PBEsol run on Li2TiF6 in P-31m finished: average electronic part of the relative permittivity = 2.580, zero-frequency electronic refractive index (directional average) = 1.606, extraordinary minus ordinary refractive index = 0.019
PBEsol run on Cs2SrCdCl6 in Fm-3m, -1.6% biaxial strain in the (110) plane (remark: without LO-TO splitting) finished: highest optical phonon frequency at Γ = 291 cm-1